Calculated properties

At the PBEsol level, B1 cadmium(II) telluride (+1% biaxial strain parallel to (001), zero out-of-plane strain) shows a nearest-neighbor distance averaged over all atoms of 2.993 angstrom, a shortest Cd nearest-neighbour distance of 2.993 angstrom and a maximum first-shell Cd–neighbour separation r_max of 3.022 angstrom.
According to PBEsol, Pt6GeSi2 [P-62m, #189] (-3% strain along [11-20], no Poisson relaxation) has a nearest-neighbor distance averaged over all atoms of 2.418 angstrom, a shortest Pt nearest-neighbour distance of 2.339 angstrom and a maximum first-shell Pt–neighbour separation r_max of 2.863 angstrom.
At the PBE level, a nanosheet of lead monoselenide shows a nearest-neighbor distance averaged over all atoms of 2.816 angstrom, a height difference Δz between the highest and lowest atoms of 1.550 angstrom, a cell parameter a of 4.072 angstrom and an average Pb-site bond length (3 nearest neighbors) of 2.816 angstrom.
At the PBE+D3(BJ) level, ZrPtS2Se2 [Pm, #6] (using the TiPtS2Se2 cell parameters) shows a nearest-neighbor distance averaged over all atoms of 2.469 angstrom and an average Zr-site bond length (6 nearest neighbors) of 2.588 angstrom.